Simulation summary

GeSe, two-dimensional structure, in-plane strain: +1%, biaxial | DFT (PBE) | lowest optical phonon frequency at Γ (imaginary shown as negative) 74.12 1/cm
GeBi2Ga2Te7 [P-3m1] | rVV10 | lowest optical phonon frequency at Γ (imaginary shown as negative) -72.66 1/cm
Ba2SbI [P4/mmm] | revPBE+D3(BJ) | lowest optical phonon frequency at Γ (imaginary shown as negative) 33.66 1/cm
IrSe2 [P-3m1], ε_biax = -1.2% in the (0001) plane | PBE+D3(BJ) | lowest optical phonon frequency at Γ (imaginary shown as negative) 159.0 1/cm
tetragonal PbTiO3 [P4mm], +1.6% biaxial strain in the (001) plane, other dimensions held | DFT (PBE) (remark: doubtful: it relaxed to a cell whose proportions differ from the given one's by over 8%) | lowest optical phonon frequency at Γ (imaginary shown as negative) 93.29 1/cm
Sr2MgWO6 [I4/m], -1% biaxial strain in the (001) plane | DFT (r2SCAN) | lowest optical phonon frequency at Γ (imaginary shown as negative) 65.24 1/cm | direction-averaged optical dielectric constant 4.062 | direction-averaged n(0) 2.015 | birefringence (n_e − n_o) 0.014
ordered Sn0.25Ge0.5Si0.25O2 [Immm] | PET-MAD-S 1.6 (machine-learned potential) | lowest optical phonon frequency at Γ (imaginary shown as negative) 25.16 1/cm
Fe3Co2Pd [P4/mmm] | PET-OMat-S (machine-learned potential) | lowest optical phonon frequency at Γ (imaginary shown as negative) 91.11 1/cm
BaLi2Se2 [I4/mmm] | PET-OMat-S (machine-learned potential) | lowest optical phonon frequency at Γ (imaginary shown as negative) 61.28 1/cm
Sr3HfTi2O9 [P-3m1], ε_biax = +3% in the (0001) plane | DFT (PBEsol) | lowest optical phonon frequency at Γ (imaginary shown as negative) -98.73 1/cm | direction-averaged optical dielectric constant 5.653 | direction-averaged n(0) 2.378 | birefringence (n_e − n_o) -0.049
HfZr [P-6m2], +1.5% biaxial strain in the (0001) plane | DFT (PBEsol) | lowest optical phonon frequency at Γ (imaginary shown as negative) 83.68 1/cm
HgGaS2Cl [P2/m] | DFT (PBE) | lowest optical phonon frequency at Γ (imaginary shown as negative) -52.50 1/cm
Fe5Co3Pt2 [R-3m] | PET-OMat-S (machine-learned potential) | lowest optical phonon frequency at Γ (imaginary shown as negative) 63.13 1/cm
ordered Ta0.5Nb0.5As [Imm2], ε_biax = +0.5% in the (001) plane | DFT (r2SCAN) | lowest optical phonon frequency at Γ (imaginary shown as negative) 131.1 1/cm
SnWO5 [C2] | PET-OMat-S+D3(BJ) (machine-learned potential) | lowest optical phonon frequency at Γ (imaginary shown as negative) 96.02 1/cm
Sr2Pt5Cd5 [P-6m2] | PET-OMat-S (machine-learned potential) | lowest optical phonon frequency at Γ (imaginary shown as negative) -26.73 1/cm
ordered In0.5Ga0.5Sb [P3m1] | MACE-MPA-0 (machine-learned potential) | lowest optical phonon frequency at Γ (imaginary shown as negative) 25.31 1/cm
cubic CaTiO3 [Pm-3m] | DFT (PBEsol) | lowest optical phonon frequency at Γ (imaginary shown as negative) -141.5 1/cm | direction-averaged optical dielectric constant 6.277 | direction-averaged n(0) 2.505 | birefringence (n_e − n_o) 0.000 [observed: CaTiO3 (Pnma): electronic permittivity 6 (300 K); CaTiO3 (perovskite, Pnma): size of the birefringence 0.017 (at 589 nm); CaTiO3 (perovskite, orthorhombic, Pnma): refractive index 2.38 (at 589 nm)]
GaAl2As3 [Imm2] | GFN1-xTB (tight binding) | lowest optical phonon frequency at Γ (imaginary shown as negative) 61.34 1/cm
fluorite-type CoSi2, ε_biax = +2.4% in the (001) plane | DFT (PBE) | lowest optical phonon frequency at Γ (imaginary shown as negative) 294.6 1/cm
SnCdF4 [R-3m] | DFT (PBEsol) | lowest optical phonon frequency at Γ (imaginary shown as negative) 67.08 1/cm
defect chalcopyrite CdAl2S4 [I-4] | DFT (PBEsol) | lowest optical phonon frequency at Γ (imaginary shown as negative) 87.10 1/cm | direction-averaged optical dielectric constant 5.304 | direction-averaged n(0) 2.303 | birefringence (n_e − n_o) -0.027
perovskite KNiF3 [Pm-3m] | DFT (PBEsol) (remark: doubtful) | lowest optical phonon frequency at Γ (imaginary shown as negative) 140.1 1/cm
InTe [Fm-3m], ε_biax = -1.2% in the (001) plane | PET-OMat-S (machine-learned potential) | lowest optical phonon frequency at Γ (imaginary shown as negative) 47.20 1/cm
ZrMoN2 [P-6m2], +1% biaxial strain parallel to (0001), zero out-of-plane strain | vdW-DF-cx | lowest optical phonon frequency at Γ (imaginary shown as negative) 134.4 1/cm
ordered InGa0.5Al0.5O3 [P-6m2] | SevenNet-l3i5+D3(BJ) (machine-learned potential) | lowest optical phonon frequency at Γ (imaginary shown as negative) 86.47 1/cm
CdZnSSe [R3m] | DFT (r2SCAN) | lowest optical phonon frequency at Γ (imaginary shown as negative) 46.88 1/cm
ordered Ba0.5Sr0.5TiO3 [P4/mmm] | rigid-ion Morse (force field) | lowest optical phonon frequency at Γ (imaginary shown as negative) 117.5 1/cm
ScGa2AlO6 [R3], ε_biax = -1.5% in the (0001) plane | DFT (PBEsol) | lowest optical phonon frequency at Γ (imaginary shown as negative) 175.8 1/cm | direction-averaged optical dielectric constant 4.189 | direction-averaged n(0) 2.047 | birefringence (n_e − n_o) -0.039
ordered Ge0.2Si0.8 [R3m] | PET-OMat-S (machine-learned potential) | lowest optical phonon frequency at Γ (imaginary shown as negative) 64.38 1/cm
RbCaInP2 [P-4m2] | DFT (PBEsol) | lowest optical phonon frequency at Γ (imaginary shown as negative) 47.24 1/cm
InAlAsBi [Pmm2], on the lattice of InAlAsSb | DFT (PBE) | lowest optical phonon frequency at Γ (imaginary shown as negative) 27.70 1/cm